First-principles data

Ni4PtCo2(1 0 0) [Imm2], 5.1 Å thin film / DFT (r2SCAN) / DOS within ~0.2 eV of EF 0.905 states/eV per atom / electron spin polarization in an energy window around EF -66.54 % / max. atomic spin moment ms 2.248 μB
Sc2S3(0 0 1) [Fddd], 16.4 Å thin film / DFT (LDA) (remark: doubtful: it includes the strain energy of another functional's geometry) / specific surface energy 0.69 J/m²